Simulation summary

## SbTiO3 (space group R3m)
AM05 results
net magnetic moment: 0.20 μB per atom

## HfPtS2Te2 (space group Pm), -2% biaxial strain in the (001) plane
rev-vdW-DF2 results
lattice constant a: 6.065 Å
lattice constant b: 3.685 Å
lattice constant c: 6.334 Å
density: 8.128 g/cm³
mean distance to the nearest neighbour: 2.544 Å
shortest distance from S to its first shell of neighbours: 2.462 Å

## WTa2CN2 (space group Pm)
LDA results
remark: doubtful
density of states within about 0.2 eV of the Fermi level: 0.148 states/eV per atom

## SbAlO3 (space group P4mm)
LDA results
hole mass (harmonic mean over directions): 0.435 m_e